Computed values

[PBEsol] CdCuBi4S8 (C2/m) (remark: doubtful: the cell and its end members may not have kept one structure): energy of mixing from CuBi2S4 and CdBi2S4 in the C2/m structure = 16.38 meV/atom